With DFT-r2SCAN, we obtain for Ti₃Ta₂NbMn₃Ru₃ [Cmm2] a mean distance from Ta to its 14 nearest neighbours of 2.832 Å.
With DFT-r2SCAN, we obtain for Co₄AlIn₂Ge [Pmmm] (ε_biax = +3% in the (001) plane) a calculated band gap of 0.00 eV.
Calculations on SiSe₂F₅ [C2/m] (+1.5% shear deformation between [100] and [010]) with v2-sregTM yield a density of states within about 0.2 eV of the Fermi level of 0.116 states/eV per atom.
With AM05, we obtain for ZrRuZn₂ [P4/mmm] a density of states within about 0.2 eV of the Fermi level of 0.576 states/eV per atom and a mean Fermi velocity of 4.879 10⁵ m/s.
With GLLB-SC, we obtain for ordered SrGaAlTe₀.₅S₃.₅ [Cm] (under uniaxial strain of +2.4% in the [100] direction) a calculated band gap of 4.60 eV.
With PET-OMat-S (machine-learned potential), we obtain for Ta₂Se₃ [P2₁/m] (remark: without LO-TO splitting) a highest zone-center phonon frequency of 275 cm-1.
Calculations on LaCdZnAl₂ [I4̄m2] with DFT-HSE06 (remark: without LO-TO splitting) yield a highest zone-center phonon frequency of 376 cm-1.
With HSE06+BSE, we obtain for CdN₆ [C2] (under uniaxial strain of +2.4% in the [100] direction) a binding energy of the lowest direct exciton of 1.257 eV and an energy of the lowest bright exciton of 2.921 eV.
With DFT-PBEsol, we obtain for GaAl₃N₃P [Cm] (ε_biax = +3% in the (010) plane) a lowest optical phonon at the zone centre (negative if imaginary) of 136.4 cm⁻¹.
Calculations on InGaTeS5 [P1] with DFT (LDA) yield a lowest optical phonon at the zone centre (negative if imaginary) of 50.32 cm⁻¹.
With vdW-DF, we obtain for ZrNb2ReS8 [P3m1] (-0.8% biaxial strain in the (0001) plane) a density of states within about 0.4 eV of the Fermi level of 0.612 states/eV per atom.
With PBEsol+D3(BJ), we obtain for In2Ga3P4As [Imm2] (remark: doubtful: it includes the strain energy of another functional's geometry) a formation energy of -0.24 eV/atom.
With DFT-PBEsol, we obtain for BaAuH₃ [R3m] a bulk modulus of 31 GPa.
With PET-MAD-S 1.6 (machine-learned potential), we obtain for Tl₃In₅S₄ [P3m1] a transverse speed of sound in a polycrystal of 1.433 km/s and an elastic Debye temperature of 158.0 K.
Calculations on La₃YO [Pm3̄m] (at 0.5 GPa) with DFT-HSE06 yield a volume of 27.8 Å³/atom.
With SOGGA11-X, we obtain for CdAlAsS [R3m] a calculated band gap of 3.88 eV.